Calculated properties

We ran SevenNet-l3i5 (machine-learned potential) on In2GaAl2Sb5 (I-4m2) and found that its formation enthalpy is -0.14 eV atom⁻¹.
We ran LDA on Au5Ag (P4/mmm) and found that its formation enthalpy is -0.02 eV atom⁻¹.
When RbKMgGeO4 (#82) is calculated with BLYP (remark: doubtful: it includes the strain energy of another functional's geometry), the formation enthalpy is -2.08 eV atom⁻¹.
When CaScSe2 (#166) is calculated with r2SCAN+SOC, the formation enthalpy is -2.04 eV atom⁻¹.
We ran HSE06 on B2 VRu (Pm-3m) and found that its formation enthalpy is -0.34 eV atom⁻¹.
When Ta2CrMnCo2 (#12) is calculated with PBEsol, the formation enthalpy is -0.24 eV atom⁻¹.
When MgSnTe (#216) is calculated with PBEsol, the formation enthalpy is 0.07 eV atom⁻¹.
When FrCs3I4 (Cmmm) is calculated with PBEsol+SOC (remark: doubtful: it includes the strain energy of another functional's geometry), the formation enthalpy is -1.66 eV atom⁻¹.
When NiAlP (#216) is calculated with PET-OMat-S (machine-learned potential), the formation enthalpy is -0.52 eV atom⁻¹.
We ran rVV10 on AlTe (#12) and found that its formation enthalpy is -0.38 eV atom⁻¹.
We ran r2SCAN+rVV10 on RuAl2 (#225) and found that its formation enthalpy is -0.33 eV atom⁻¹.
When Ta5Ru (Cmmm) is calculated with PBEsol, the formation enthalpy is -0.17 eV atom⁻¹.
When Na2TaNbO6 (Imm2) is calculated with r2SCAN, the formation enthalpy is -2.79 eV atom⁻¹.
When Ca3AlO (Pm-3m) is calculated with PBEsol+D3(BJ), the formation enthalpy is -1.41 eV atom⁻¹.
When chalcopyrite CuAlS2 (I-42d) is calculated with PBEsol, the formation enthalpy is -0.84 eV atom⁻¹.
We ran r2SCAN on In2SSeTe (#8) and found that its formation enthalpy is -0.60 eV atom⁻¹.